Simulation summary

When LiNO₃ (101̄4) [R3̄c] is calculated with r2SCAN+rVV10, the specific surface energy is 0.33 J/m2.
When the (100) surface of Cu2CdSnTe3Se [Cm] is calculated with r2SCAN+rVV10 (remark: may be polar), the specific surface energy is 0.50 J/m2.
We ran r2SCAN+rVV10 on the (10-11) surface of ErHSe [P-6m2] (remark: may be polar) and found that its specific surface energy is 1.81 J/m2.
We ran r2SCAN+rVV10 on Ca₂PCl (101̄7) [R3̄m] and found that its specific surface energy is 0.61 J/m2.
When SnZnAsP (223̄) [Cc] is calculated with r2SCAN+rVV10, the specific surface energy is 0.92 J/m2.
We ran r2SCAN meta-GGA on ordered Ta₀.₅Nb₀.₅ON (112) [P2₁] and found that its specific surface energy is 1.62 J/m2.
We ran r2SCAN meta-GGA on VNiTe₂ (112̄2) [P3̄m1] and found that its specific surface energy is 0.62 J/m2.
When ZrLi₂O₃ (001) [C2/m] is calculated with r2SCAN meta-GGA, the specific surface energy is 0.67 J/m2.
We ran r2SCAN+rVV10 on the (110) surface of Cd4Se3S [I-42m] and found that its specific surface energy is 0.50 J/m2.
When the (301) surface of MnPtO4 [I41md] is calculated with r2SCAN meta-GGA (remark: may be polar), the specific surface energy is 1.67 J/m2.
When the (021) surface of YTe5 [Cmcm] is calculated with r2SCAN+D4, the specific surface energy is 0.24 J/m2.
When Bi₂ZnSr (118) [I4/mmm] is calculated with GGA-PBEsol, the specific surface energy is 0.56 J/m2.
We ran r2SCAN+rVV10 on wurtzite AlN (213̄0) [P6₃mc] and found that its specific surface energy is 2.74 J/m2.
We ran r2SCAN+rVV10 on ordered Ga₀.₅Al₀.₅N (110) [Pna2₁] and found that its specific surface energy is 2.40 J/m2.
We ran r2SCAN meta-GGA on the (110) surface of BeO [F-43m] and found that its specific surface energy is 1.66 J/m2.
We ran r2SCAN meta-GGA on AlKTe₂ (110) [I4/mcm] (remark: may be polar) and found that its specific surface energy is 0.76 J/m2.
We ran GGA-PBEsol on the (301) surface of Y2MgGa2 [P4/mbm] and found that its specific surface energy is 1.31 J/m2.
We ran r2SCAN meta-GGA on ordered Ba₀.₅Sr₀.₅MoO₃ (221) [Fm3̄m] and found that its specific surface energy is 1.55 J/m2.
When Zr₃ScO (211) [Pm3̄m] is calculated with r2SCAN meta-GGA, the specific surface energy is 1.72 J/m2.
When Sc₃BiTe₂ (105) [Immm] is calculated with r2SCAN meta-GGA, the specific surface energy is 0.52 J/m2.
We ran r2SCAN meta-GGA on Nb₅Ge₃C (213̄0) [P6₃/mcm] and found that its specific surface energy is 2.18 J/m2.
We ran GGA-PBEsol on Zn₂BaO₃ (112) [Immm] and found that its specific surface energy is 0.86 J/m2.
We ran r2SCAN meta-GGA on Ag₄Mg₄Ba₅ (130) [I4/m] and found that its specific surface energy is 0.48 J/m2.
We ran r2SCAN meta-GGA on the (11-3) surface of Ag2Au2In [C2/c] and found that its specific surface energy is 0.87 J/m2.
When Sr₂PCl (101̄7) [R3̄m] is calculated with r2SCAN+rVV10, the specific surface energy is 0.56 J/m2.
We ran r2SCAN+rVV10 on sulvanite NbCu₃Te₄ (110) [P4̄3m] and found that its specific surface energy is 0.72 J/m2.
We ran r2SCAN+rVV10 on ordered Mg₀.₅Cd₀.₅GeP₂ (100) [I4̄] and found that its specific surface energy is 1.01 J/m2.
We ran r2SCAN meta-GGA on the (11-1) surface of ScAl3N4 [Cm] and found that its specific surface energy is 1.91 J/m2.
We ran GGA-PBEsol on CoN (110) [F4̄3m] (spin polarization neglected) and found that its specific surface energy is 1.41 J/m2.
When the (001) surface of MgMnTiO4 [Imma] is calculated with r2SCAN meta-GGA, the specific surface energy is 0.92 J/m2.
When ordered Mg₀.₂₅Hg₀.₂₅Cd₀.₅Se (102) [I4̄2m] is calculated with r2SCAN+rVV10, the specific surface energy is 0.47 J/m2.
We ran r2SCAN meta-GGA on GaNb₅Sb₂ (001) [I4/mcm] and found that its specific surface energy is 1.76 J/m2.